Simulation summary

BeS (P42/mnm), (110) surface, ending in half a plane of Be2S2 over Be by r²SCAN -> outward shift δz of outer Be atoms with respect to mid-slab -0.54 Å, outward shift δz of outer S atoms with respect to mid-slab -0.03 Å
In3Cu3SiSe8(102) surface (No. 81), terminated by Se over Cu and CuSiSe and, on the other side, terminated by Se over Cu and In2Se3 by r2SCAN+rVV10 -> γ_avg 0.64 J m⁻², mean direction-averaged surface stress (tensile positive) 0.4 N/m
diamond (C), carbon–beryllium defect pair (C_i–Be_C) by r²SCAN (remark: Be_C–C_i(+2) has rearranged away from the named sites) -> metastable (2+/+) CTL above the VBM 2.20 eV
GaSe2 (No. 2) by HSE -> calculated electronic band gap of a single layer 1.72 eV
In2Ba3O6(101) surface (No. 139), terminated by InO over O by r²SCAN -> E_surf 0.8 J m⁻²
scheelite-type WBaO4, substitutional samarium on the barium site by r2SCAN with HSE06 band edges (remark: further charges may be stable) -> emission FWHM at 300 K for hole capture in charge state 0 0.74 eV
m-ZrO2, lanthanum–calcium defect pair (La_Zr–Ca_Zr) by HSE -> metastable (2-/3-) CTL above the VBM 1.34 eV, metastable (2-/3-) CTL below the CBM 3.87 eV
Al2Ba3S6(001) surface (No. 15), terminated by Ba over S, from the bulk band edges by r2SCAN+rVV10 -> electron affinity χ 1.9 eV